- ThCr2Si2-type KNi2Se2: r2SCAN+SOC selenium orbital moment m_orb for S ∥ a 0.004 μ_B
- amorphous GeTeSe (atomic ratio Ge:Te:Se = 50:21:29): r2SCAN with HSE06's shift (remark: a learned potential made the glass; this method failed a lab check: Tauc gap, between like materials) calculated band gap energy by the Tauc method 0.505 eV
- CsRb3Os2O8 (P-3m1): DFT (r2SCAN) magnitude of e²qQ/h at the Os site 38.5 MHz, highest Os NQR frequency 19.3 MHz
- Ti2PtIn (P4/mmm): DFT (r2SCAN) electric field gradient (EFG) Vzz at platinum nuclei -25.4 ×10²¹ V/m², (Vxx − Vyy)/Vzz at the Pt site 0.00
- AgS2O7 (silver(II) disulfate) (P-1): r2SCAN shifted to the HSE06 gap α_direct at λ = 589 nm 40 per μm
- V4MnFe (C2/m): r2SCAN+SOC MAE per unit volume 0.014 MJ/m³, magneto-crystalline anisotropy energy E_MCA 0.0011 meV per magnetic atom
- NaFe2Br8 (P-1): r2SCAN+U+rVV10 energy separation to the next valence band of the same spin 0.02 eV
- CoPd9Au2 (P4/mmm): r2SCAN+SOC MAE per unit volume 0.75 MJ/m³, magneto-crystalline anisotropy energy E_MCA 0.86 meV per magnetic atom, anisotropy field 7.1 T, hardness parameter κ 3.63, upper limit of the energy product 14 kJ/m³